Simulation summary

Crystal & Case & Functional & Remark & Result \\
\hline
amorphous indium gallium zinc oxide with an atomic ratio of In:Ga:Zn = 1:3:6 & Zn atom (bonded to 3 O and 1 H; to 3 O without the defect; 1.70 Å from the defect) at interstitial H (charge -1; as H on metal; nearest metals Zn at 1.6 Å, Zn at 1.7 Å, Zn at 2.9 Å, Zn at 3.1 Å and Zn at 3.2 Å) & HSE06 on r2SCAN geometries & such values missed their lab check; a learned potential made the glass; usually not the lowest form at this charge; includes a lasting rearrangement of the glass & ⁶⁷Zn quadrupole coupling constant (C_Q) -20.6 MHz \\
amorphous InZnO_x (In/Zn = 1/2) & Zn atom (bonded to 4 O; 2.76 Å from the defect) at an O vacancy (charge +2; the missing O was bonded to 4 Zn; nearest metals Zn at 2.0 Å, Zn at 2.4 Å, Zn at 2.8 Å, Zn at 2.8 Å and Zn at 3.1 Å) & DFT (r2SCAN) & such values missed their lab check; a learned potential made the glass; includes a lasting rearrangement of the glass & ⁶⁷Zn quadrupole coupling constant (C_Q) 24.7 MHz; η$_Q$ 0.58 \\